First-principles data

[r²SCAN+rVV10] rhombohedral BFO in R3c, rhombohedral, vanadium dopant on a Bi site, 1 in 8: net spin moment of the cell = 2 μB, largest spin moment on one atom = 3.863 μB
[r²SCAN+D3(BJ)] Zn3V2O8 (zinc orthovanadate) in Cmce, orthorhombic, As dopant on a Zn site (As(Zn)) (site 1 of 2), 1 in 6: net spin moment of the cell = 1 μB, largest spin moment on one atom = 0.743 μB
[r2SCAN] Cs2AgVS4 in Fddd, orthorhombic, Sn dopant on a vanadium site (Sn(V)), 1 in 4 (remark: doubtful): net spin moment of the cell = 1.001 μB
[r2SCAN] BiGaO3 in P2_1/c, monoclinic, Zn dopant on a Ga site (Zn(Ga)), 1 in 8: net spin moment of the cell = 1 μB, largest spin moment on one atom = 0.194 μB
[r²SCAN+rVV10] YCuPbS3 in Pnma, orthorhombic, Bi dopant on a Pb site (Bi(Pb)), 1 in 8: net spin moment of the cell = 1 μB, largest spin moment on one atom = 0.288 μB
[r2SCAN] chalcopyrite magnesium silicon arsenide in I-42d, tetragonal, Fe dopant on a Si site (Fe(Si)), 1 in 8: net spin moment of the cell = 4 μB, largest spin moment on one atom = 3.345 μB
[LDA] TaNbO5 in Cc, monoclinic, neutral H interstitial (H(i)), 28-atom cell: net spin moment of the cell = 1 μB, largest spin moment on one atom = 0.503 μB
[PBEsol] Ga3Al3B2P8 in R3m, rhombohedral, Se dopant on a P site (Se(P)) (site 1 of 8), 1 in 24 (remark: doubtful: the k-mesh, or the interpolation on it, may be too coarse): net spin moment of the cell = 0.250 μB, largest spin moment on one atom = 0.035 μB
[r2SCAN] Ga2AlN3 in P-4m2, tetragonal, neutral Ga vacancy defect (Vac(Ga)) (site 1 of 3), 48-atom cell (remark: doubtful: the cell, or its vacuum, may be too small for this result): net spin moment of the cell = 1 μB, largest spin moment on one atom = 0.398 μB
[AM05] Mg2CuGaS4 in I-42m, tetragonal, Pt dopant on a Cu site (Pt(Cu)), 1 in 5: net spin moment of the cell = 0.999 μB, largest spin moment on one atom = 0.472 μB
[r²SCAN+D3(BJ)] Rb2Li2ZrTe4 in C2, neutral Li vacancy (site 2 of 2), 36-atom cell (remark: doubtful: the moment doesn't fit the electron count, so bands are partly filled on this k-mesh): net spin moment of the cell = 0.500 μB, largest spin moment on one atom = 0.062 μB
[LDA] ZnWO4 (zinc tungstate) in P2/c, monoclinic, Au dopant on a Zn site (Au(Zn)), 1 in 4 (remark: doubtful): net spin moment of the cell = 0.001 μB, largest spin moment on one atom = 0.000 μB